formula  symmetry  system  functional  electron affinity [eV]  experiment
GaP(110) surface  -  11.5 Å thick film  HSE06@PBE  4.0  electron affinity = 3.45 eV (single crystal, (110) face, cleaved surface, approximate preliminary value, photoemission)
tetragonal ordered Cd₀.₂Zn₀.₈Te(100) surface  #119  8.9 Å thick film  HSE06  3.3  -